Computed values

| Compound | Symmetry | Functional | Unscreened plasma frequency [eV] | Root-mean-square Fermi velocity [×10⁵ m/s] | Figure of merit ρ0λ [×10⁻¹⁶ Ω m²] | Lowest plasma frequency ωp [eV] | Plasma frequency along the direction where it is highest [eV] | ρ × λ (best axis) [×10⁻¹⁶ Ω m²] |
|---|---|---|---|---|---|---|---|---|
| InSe6Ti3 | P-3m1 | r2SCAN+rVV10 | 2.53 | 3.86 | 32.3 | 0.63 | 3.06 | 22.2 |
| Zr2CoRh | Pmc21 | r2SCAN | 2.15 | 2.64 | 30.6 | 2.03 | 2.34 | 27.1 |
| InNdNi2 | Pmma | r2SCAN | 3.69 | 4.30 | 16.6 | 3.22 | 3.99 | 14.3 |
| BaBiP2Pd4 | P4/mmm | r2SCAN | 4.44 | 5.31 | 13.8 | 1.58 | 5.33 | 9.71 |
| Ir2La3Zn3 | Cmcm | r2SCAN | 2.86 | 3.14 | 20.6 | 2.13 | 3.53 | 14.3 |
| Li4Pd3 | I4/mmm | r2SCAN | 6.77 | 10.2 | 11.2 | 5.67 | 7.26 | 9.58 |
| Pd2SrZn2 | I4/mmm | r2SCAN | 4.30 | 6.37 | 19.2 | 3.53 | 4.64 | 17.5 |
| Ba3Ag2Ga2 | C2/m | r2SCAN | 2.75 | 3.33 | 23.6 | 2.08 | 3.27 | 18.2 |
| Sr2Mg2In3 | Cmcm | r2SCAN | 3.13 | 4.42 | 24.0 | 2.80 | 3.69 | 17.3 |
| Al3PtY2 | R-3m | r2SCAN | 4.10 | 4.88 | 15.5 | 3.92 | 4.42 | 13.1 |
| Bi4Ca2Sc3 | P21/c | r2SCAN+rVV10 | 0.95 | 1.54 | 92.5 | 0.92 | 0.98 | 88.1 |
| Rb3Ag2F6 | I4/mmm | r2SCAN | 2.06 | 4.54 | 52.9 | 0.01 | 2.52 | 35.2 |